First-principles data

Formula	Space group	Theory	E<sub>f</sub> [eV/atom]	experiment
tetragonal BeH<sub>2</sub>	I-42d	HSE06	-0.07	BeH2 (phase not stated): formation enthalpy -4.6 kcal/mol (298.15 K)
monoclinic CsSi<sub>8</sub>H	P2<sub>1</sub>/m	HSEsol	-0.01	-
Ti2O2Te	P42/nmc	r2SCAN+U	-2.29	-
trigonal MgGeTeO<sub>6</sub>	P312	r²SCAN	-1.67	-
trigonal CaAl<sub>2</sub>Ge<sub>2</sub>	P-3m1	r²SCAN	-0.48	-
orthorhombic WMo<sub>2</sub>S<sub>6</sub>	Cmcm	HSE06+D3	-0.95	-
orthorhombic PrAc<sub>2</sub>RhO<sub>7</sub>	Cmcm	r²SCAN	-2.72	-
orthorhombic Sn<sub>3</sub>TaO<sub>8</sub>	Immm	r²SCAN	-2.10	-